DFT results

Crystal; Functional; Remark; Schottky barrier to the conduction band [eV]; Schottky barrier to the valence band [eV]
cubic TiN (100) on top of cubic RbAu (100), lattice match 3; r²SCAN+rVV10 with HSE06 band edges; this method failed a lab check: a barrier's change between two metals on one substrate; -0.236; 0.417
tetragonal Hf3Te2 (001) on top of fergusonite NdNbO4 (110); r²SCAN+rVV10 with HSE06 band edges; "this method failed a lab check: a barrier's change between two metals on one substrate; 4f levels left out"; 3.35; 1.84
Ni (100)–MoS2 monolayer interface; r²SCAN+rVV10 with HSE06 band edges; this method failed a lab check: a barrier's change between two contacts, against spectra; 0.806; 1.27
fcc Ac (100) on top of tetragonal ZnGa2Se4 (100); r²SCAN+rVV10 with HSE06 band edges; this method failed a lab check: a barrier's change between two metals on one substrate; 0.566; 1.86
Imm2 Cu2SnTe3(010) on Pnma YCuS2(001); r²SCAN+rVV10 with HSE06 band edges; this method failed a lab check: a barrier's change between two metals on one substrate; 1.11; 1.54
AlB2-type YSi2 (10-11) on top of tetragonal Si3Ge (112) [diamond structure (110)]; r²SCAN+rVV10 with HSE06 band edges; this method failed a lab check: a barrier's change between two metals on one substrate; 0.537; 0.288
antifluorite Ir2P (100) on top of rhombohedral CaSnF6 (11-20); r²SCAN+rVV10 with HSE06 band edges; this method failed a lab check: a barrier's change between two metals on one substrate; 1.34; 6.63
I4/mmm NbGa3(001) on I41/amd TiO2(112); r²SCAN+rVV10 with HSE06 band edges; this method failed a lab check: a barrier's change between two metals on one substrate; 0.262; 3.33